r2SCAN-D4/SMD//B3LYP-D4 gives acid hydrolysis of the Si–N bond in the silicon nitride cluster model Si(OH)2F-NHSiH3 by H3O⁺ in aqueous solution (plus 3 explicit H2O, etchant conc. 1 M, proceeding associatively) (remark: this method missed its lab check; ωB97M-V's Si-N barriers are far below those from measured etch rates) a ΔG‡ at 25 °C (maximum rise in G from the reactants or any prior minimum) of 46.4 kJ/mol and a log10 k (Eyring, per bond, k in s⁻¹, 25 °C, 1 M etchant) of 4.7. r2SCAN ΔSCF predicts that a Ga atom (neighbours O at 1.83, 1.88 and 1.88 Å; H at 1.58 Å; nearest metal Zn at 2.89 Å; 1.58 Å from the defect) at an O vacancy holding one H (charge +1; as H on metal; the missing O was bonded to 1 In, 2 Ga and 1 Zn; nearest metals Ga at 1.8 Å, Zn at 2.0 Å, Ga at 2.3 Å, In at 2.6 Å and In at 3.3 Å) in amorphous 2:1:3 indium-gallium-zinc oxide (remark: not checked against measurements; a learned potential made the glass; without the cell's charged background, about 0.2 eV higher per unit of positive charge) has a Ga 2p core-level binding energy shift relative to the Ga average in the defect-free film of 0.08 eV.